1. nitrided SiO2 layer on (001)-oriented Si, Si atom (bonded to 3 O at 1.61 to 1.63 Å and 1 Se at 2.22 Å; bonded to the added Se; 1.7 Å into the amorphous SiO2 from the interface) at an N dangling bond (backed by two Si) with Se in place of the N (charge 0; 2.1 Å into the amorphous SiO2 from the interface) in a stack: PBEsol ΔSCF on HSE06 geometries (remark: atoms' shifts narrowly missed their lab check; one small model of the interface; the frozen core made Si's shifts 12% too large in test molecules; includes this model's interface dipole) binding-energy shift of the Si 2p photoemission line from its mean position in the defect-free Si interior 3.06 eV, silicon 2p chemical shift excluding final-state screening, referred to the average photoemission line inside the Si without the defect 1.57 eV, ΔBE(Si 2p), final-state term, w.r.t. mean line inside defect-free Si 1.49 eV